Simulation summary

- polar orthorhombic Hf0.25Zr0.75O2 (space group 29) with cation-site Ca at 6.25% and compensating O vacancies on 3.12% of the O sublattice, stress-free, Zr23Hf7Ca2O62 SQS supercell, one configuration: r2SCAN+rVV10 tr(ε^S)/3 (static, relative) 24.0, low-frequency dielectric constant along [100], the long axis, at constant strain 20.7, low-frequency dielectric constant along [010], clamped cell 24.4, polar-axis (c) static dielectric constant, strain-clamped 26.9